Calculated properties

formula & symmetry & case & functional & result \\
\hline
MnPtSrGe$_{2}$ & I$\bar{4}$m2 & - & DFT (LDA) & magnetic moment 0.34 μB per atom \\
BaVI4 & P2/m & spins 120° spiral & DFT (LDA) & largest spin moment on one atom 2.737 μB; energy relative to the parallel start -2.590 meV per V atom \\
TlScTe$_{2}$O$_{8}$ & P$\bar{3}$m1 & - & DFT-PBEsol & formation energy -1.39 eV per atom \\
C$_{2}$N$_{2}$S$_{2}$Se & Pnma & P = 1.5 GPa & DFT (LDA) & electron effective mass 0.65 electron masses \\
HfGa$_{2}$MgN$_{4}$ & P2/m & in the unit cell of MgSc$_{2}$HfN$_{4}$ & LAK & theoretical band gap 2.13 eV \\
Ru$_{2}$Ca$_{2}$N$_{3}$ & C2/m & - & PBEsol+DMFT & largest lasting moment of a d shell in the paramagnet 0.132 μB; largest instantaneous moment of a d shell 1.597 μB; mass enhancement of the quasiparticles 1.143 \\
NaF$_{5}$ & I4$_{1}$/amd & P = 20 GPa & evGW0@PBEsol & theoretical smallest direct gap 1.556 eV; median energy of the optical transitions 1.873 eV \\
AlRu$_{5}$W$_{2}$ & Amm2 & - & DFT-r2SCAN & bulk modulus 299 GPa \\